[MVS] PtAu(10-10) slab (No. 194), t_film = 7.3 Å: E_vac − EF = 5.2 eV
[WC] Y5ScAl4(110) slab (No. 123), t_film = 10.1 Å: E_vac − EF = 2.8 eV
[HISS] CaZnAs (C2/m), (100) surface, 9.8 Å film: E_vac − EF = 3.3 eV
[HSEsol] BaLa2Co(11-20) slab (No. 160), t_film = 6.1 Å: E_vac − EF = 2.3 eV
[DFT (PBEsol)] 3R-CaGe2(11-20) slab, t_film = 9.9 Å: E_vac − EF = 3.7 eV
[DFT (PBEsol)] CaP3(100) slab (No. 12), t_film = 7.9 Å: E_vac − EF = 4.1 eV
[DFT-LDA] Ag3O4, (010) film, about 9 Å thick, with N for the outermost O: E_vac − EF = 5.9 eV
[r2SCAN+SOC] BaPdP(11-20) slab (No. 187), t_film = 10.4 Å: E_vac − EF = 3.1 eV
[r2SCAN meta-GGA] Sr3Zn2Sn2(100) slab (No. 71), t_film = 11.4 Å: E_vac − EF = 3.2 eV
[HISS] Pd3In(311) slab (No. 221), t_film = 3.6 Å: E_vac − EF = 4.5 eV
[r2SCAN meta-GGA] Ta2VRu5(100) slab (No. 55), t_film = 13.3 Å: E_vac − EF = 4.1 eV
[DFT (PBEsol)] CuZn2Al, (100) film, around 9 Å in thickness, indices relative to the ordered structure's axes, outermost Al exchanged for Au: E_vac − EF = 4.8 eV